α-cristobalite SiO2(101) with 4.9 single silanols per nm², band of the Si-O stretch of OH bonded to Si (mixed with the bend of OH bonded to Si; motion of the slab's own bonds; 5 modes per cell) at the reacting site before the step O-H* + Si(nPr)Cl3 → O-SiCl3* + C3H8, 1.6 nm² cell | rev-vdW-DF2 | mean length of the bonds involved in the stretch: 1.644 Å